Calculated properties

Ge(111), with one F on each top Ge atom, etch step (*Ge)3GeF + HCl(g) → (*Ge)2GeClF + *GeH (HCl breaking the Ge-Ge back bond), 1.25 nm² cell by HSE06-D3(BJ)//r2SCAN+rVV10 (remark: not checked against measurements) => E_ads of the reactant prior to reaction (more negative = stronger binding) -0.13 eV, reaction energy from the separated reactants to the product 0.34 eV
β-Si₃N₄(0001) at surface densities of 6.0 Cl nm⁻² and 6.0 NH nm⁻², etch step (*N)SiCl3 + Cl2(g) → *NCl + SiCl4(g) (Cl2 breaking the last Si-N back bond; once the site has reacted with 2 HCl), cell area 1.50 nm² by HSE06-D3(BJ)//r2SCAN+rVV10 with a CCSD(T) cluster correction (remark: not checked against measurements; includes the strain of a crowded layer) => E_ads = E(surface + reactant) − E(surface) − E(reactant) -0.23 eV, ΔE (separated reactants → separated products) -0.63 eV, reaction energy from separated reactants to adsorbed products -1.05 eV, E_des of the gaseous product 0.42 eV
Si(100)-(2×1), with one H on each dimer atom, etch step (*Si)2(*SiH)SiH + CF3(g) → (*Si)2(*SiH)Si• + CHF3(g) (CF3• taking H), 1.18 nm² cell by HSE06-D3(BJ)//r2SCAN+rVV10 with a CCSD(T) cluster correction (remark: not checked against measurements) => E_ads = E(surface + reactant) − E(surface) − E(reactant) -0.13 eV, ΔE (separated reactants → separated products) -1.29 eV, reaction energy from separated reactants to adsorbed products -1.44 eV, E_des of the gaseous product 0.16 eV
a-SiO₂ carrying 1.4 free OH nm⁻², ligand transfer O* + WOF4 → O-WOF3* + F*, which hands F to a top Si atom (originally bonded to 4 O), 1.45 nm² supercell by r2SCAN+rVV10 (remark: not checked against measurements; one patch of a glass that a learned potential made; the site is in a strained three-membered ring; the surface is metastable, as it has a lower form) => E_ads of the reactant prior to reaction (more negative = stronger binding) -1.11 eV, reaction energy from the separated reactants to the product -2.11 eV, ΔE_rxn (separated reactants → product, most favourable site found) -2.25 eV